At the DFT-LDA level, the calcium germanide CaGe (Cmcm) (at the lattice parameters of CaSi) shows a density of states within about 0.2 eV of the Fermi level of 0.428 states/eV per atom and a mean Fermi velocity of 4.210 10⁵ m/s. According to DFT (PBE), MnCoNi6 intermetallic (P4/mmm) has a density of states within about 0.2 eV of the Fermi level of 1.140 states/eV per atom, a spin polarisation near the Fermi level of -64.68 %, a shear modulus (Hill average) of 96.04 GPa, a Young's modulus (Hill average) of 246.1 GPa, an elastic constant C11 of 266.2 GPa and an elastic constant C12 of 146.8 GPa. According to DFT-LDA, YAg3C (Pm-3m) has a density of states within about 0.2 eV of the Fermi level of 0.743 states/eV per atom, a shear modulus (Hill average) of 27.50 GPa, a Young's modulus (Hill average) of 77.07 GPa, an elastic constant C11 of 171.4 GPa, an elastic constant C12 of 109.7 GPa and an elastic constant C44 of 25.45 GPa. At the DFT (PBE) level, the strontium titanium ruthenium oxide Sr2TiRuO6 (I4/m) ((110) in-plane biaxial strain of -1%) shows a density of states within about 0.2 eV of the Fermi level of 0.578 states/eV per atom, an energy relative to the unstrained cell of 2.914 meV/atom and a mean in-plane stress, positive in tension of -3.737 GPa. At the DFT (PBE) level, the platinum silicide PtSi (P213) shows a density of states within about 0.2 eV of the Fermi level of 0.226 states/eV per atom. At the DFT-LDA level, TlGaBi2 intermetallic (P4/mmm) ((001) in-plane biaxial strain of -1%) (remark: doubtful) shows a density of states within about 0.2 eV of the Fermi level of 0.443 states/eV per atom and a mean Fermi velocity of 6.551 10⁵ m/s. According to DFT (PBEsol), Ti2TaAl3 (Pmmm) (+1% biaxial strain in the (100) plane) has a density of states within about 0.2 eV of the Fermi level of 0.660 states/eV per atom, an energy relative to the unstrained cell of 2.576 meV/atom and a mean in-plane stress, positive in tension of 2.755 GPa. According to revPBE+D3(BJ), LaAgZn intermetallic (P-6m2) has a density of states within about 0.2 eV of the Fermi level of 0.599 states/eV per atom. According to r²SCAN+rVV10, SnSSe (R3m) has a density of states within about 0.2 eV of the Fermi level of 0.280 states/eV per atom and a mean Fermi velocity of 5.257 10⁵ m/s. According to DFT (PBE), FeCoB2 (P21/m) (+1.5% uniaxial strain along [010]) has a density of states within about 0.2 eV of the Fermi level of 0.656 states/eV per atom, a spin polarisation near the Fermi level of -68.64 %, a largest spin moment on one atom of 1.072 μB, an energy relative to the unstrained cell of 1.501 meV/atom and a uniaxial stress, positive in tension of 4.096 GPa. According to DFT (PBE), Sb2InP3 (P-6m2) (at the lattice parameters of Sb2GaP3) has a density of states within about 0.2 eV of the Fermi level of 0.356 states/eV per atom. According to PBEsol+SOC, PdPt2NiSi4 (Pm) (at 2 GPa) has a density of states within about 0.2 eV of the Fermi level of 0.282 states/eV per atom. According to DFT-LDA, WMoP2Cl2 (P-6m2) has a density of states within about 0.2 eV of the Fermi level of 0.684 states/eV per atom. According to DFT (PBE), FeMn3Zn4 intermetallic (P4/mmm) has a density of states within about 0.2 eV of the Fermi level of 0.620 states/eV per atom, a spin polarisation near the Fermi level of -40.90 % and a largest spin moment on one atom of 2.842 μB. At the DFT-LDA level, PdCoNi2 (F-43m) shows a density of states within about 0.2 eV of the Fermi level of 1.643 states/eV per atom, a mean Fermi velocity of 1.877 10⁵ m/s, a spin polarisation near the Fermi level of -74.83 % and a largest spin moment on one atom of 1.908 μB. According to PBE+D3(BJ), V2SSe3 (P3m1) has a density of states within about 0.2 eV of the Fermi level of 0.422 states/eV per atom, a spin polarisation near the Fermi level of -26.47 % and a largest spin moment on one atom of 0.831 μB.